| formula | case | method | remark | result |
|---|---|---|---|---|
| an O vacancy with added NH near the interface of amorphous SiO2 on amorphous InGaZnO4 (model 2) | 2.3 Å into the amorphous InGaZnO4 from interface 1 | DFT-HSE06 | one site in one model; the passivant doesn't stay bonded at the defect; includes a wider rearrangement of the stack; this method missed its lab check | transition level above valence band of amorphous InGaZnO4 (+2/0) 1.59 eV |
| O-vacancy complex with 2 N in place of 2 neighboring O, near the interface between amorphous Al2O3 and the amorphous InGaZnO4 beneath it | at a depth of 0.2 Å in amorphous InGaZnO4 from interface 1 | HISS | one site in one model; one charge is only metastable; the defect moves or rebonds away from this site; includes a wider rearrangement of the stack; an unsure charge correction; the same calculation in HSE06 missed its lab check | transition level above valence band of amorphous InGaZnO4 (+4/+3) 3.71 eV |